Simulation summary

1. BaNbAg2Sb4 [P4mm]: DFT (LDA) cell volume per atom 24.2 Å^3/atom
2. ordered In$_{0.75}$Al$_{0.25}$Sb [Pm], under uniaxial strain of +2% in the [100] direction: DFT-PBE cell volume per atom 35.2 Å^3/atom